Computed values

1. SnHfLi3N3 in P3m1: r2SCAN+rVV10 calculated density 6.30 g/cc, E_hull (compound itself excluded from the hull) 43 meV atom⁻¹, cohesive energy 4.65 eV/atom
2. HgW4S8 in Amm2: r2SCAN G-modulus 18 GPa, modulus of elasticity in tension 44 GPa